r2SCAN+U and HSE06 predicts that FeGeSbO6 (P-31c) has a high-frequency relative permittivity of 4.50, an ionic contribution to the dielectric constant of 12.1, a refraction index of 2.12, an optical birefringence of 0.057, a sub-gap reflectivity R of 0.129 and a clamped-ion polarisability of 12.1 Å³ per formula unit.
HSE06 hybrid DFT gives NZP-type BaTi₄(PO₄)₆ a high-frequency relative permittivity of 3.29, a refraction index of 1.81, an optical birefringence of 0.031, a sub-gap reflectivity R of 0.084 and a clamped-ion polarisability of 47.8 Å³ per formula unit.
r2SCAN and r2SCAN+rVV10 predicts that Ag₂Al₂TeSe₃ (C2, No. 5) has a high-frequency relative permittivity of 6.52, an ionic contribution to the dielectric constant of 2.20, a refraction index of 2.55, an optical birefringence of 0.074, a sub-gap reflectivity R of 0.191 and a clamped-ion polarisability of 31.8 Å³ per formula unit.
r2SCAN and r2SCAN+rVV10 gives WMo₂Se₂S₄ (P3m1, No. 156) a high-frequency relative permittivity of 11.3, an ionic contribution to the dielectric constant of 0.14, a refraction index of 3.36, an optical birefringence of 1.498, a sub-gap reflectivity R of 0.293 and a clamped-ion polarisability of 32.4 Å³ per formula unit.